- CaPbCu2F8 (I-4, No. 82): r2SCAN meta-GGA dNN(Cu–F) 1.89 Å, dNN(Ca–F) 2.32 Å, dNN(Pb–F) 2.48 Å
- GaSeBr (Pmn21): r2SCAN+rVV10 dNN(Ga–Br) 2.29 Å, dNN(Ga–Se) 2.43 Å
- Pd3Cu2Zn4 (C2/m, No. 12): r2SCAN meta-GGA dNN(Pd–Zn) 2.53 Å, dNN(Cu–Zn) 2.60 Å
- CsKSnTe2Se (P-1, No. 2): r2SCAN+rVV10 dNN(Sn–Se) 2.49 Å, dNN(Sn–Te) 2.70 Å, dNN(K–Se) 3.31 Å, dNN(Cs–Se) 3.63 Å
- Y3VPt12 (P4/mmm, No. 123): r2SCAN meta-GGA shortest Pt–Pt distance 2.73 Å, dNN(V–Pt) 2.73 Å, dNN(Y–Pt) 2.86 Å
- Pa2VF11 (C2/c, No. 15): r2SCAN meta-GGA dNN(V–F) 1.99 Å, dNN(Pa–F) 2.05 Å
- La8Co2Ir (C2/m): r2SCAN meta-GGA dNN(La–Co) 2.70 Å, dNN(La–Ir) 2.77 Å
- Sr2MgTcO6 (Fm-3m, No. 225): r2SCAN meta-GGA dNN(Tc–O) 1.90 Å, dNN(Mg–O) 2.03 Å, dNN(Sr–O) 2.78 Å
- ScCu2Ge2 (P4/nmm, No. 129): r2SCAN meta-GGA dNN(Cu–Ge) 2.30 Å, dNN(Sc–Ge) 2.90 Å
- CsLiMgS2 (C2/m, No. 12): r2SCAN+rVV10 dNN(Li–S) 2.41 Å, dNN(Mg–S) 2.44 Å, dNN(Cs–S) 3.52 Å
- PbMgMnBr6 (P-31c): r2SCAN+U+rVV10 dNN(Mg–Br) 2.67 Å, dNN(Mn–Br) 2.68 Å, dNN(Pb–Br) 3.03 Å
- LiAg2AsO4 (I-4, No. 82): r2SCAN meta-GGA dNN(As–O) 1.70 Å, dNN(Li–O) 1.93 Å, dNN(Ag–O) 2.35 Å
- LaRuIn2 (Cmcm, No. 63): r2SCAN meta-GGA dNN(La–Ru) 2.40 Å, dNN(Ru–In) 2.85 Å
- Nb3Ga2C (P4132): r2SCAN meta-GGA dNN(Nb–C) 2.21 Å, shortest Ga–Ga distance 2.62 Å
- Ba2Bi3 (Immm): r2SCAN+rVV10 shortest Bi–Bi distance 3.23 Å, dNN(Ba–Bi) 3.66 Å
- RbK3In2Cl6 (C2/m, No. 12): r2SCAN+rVV10 dNN(K–Cl) 3.08 Å, dNN(In–Cl) 3.17 Å, dNN(Rb–Cl) 3.23 Å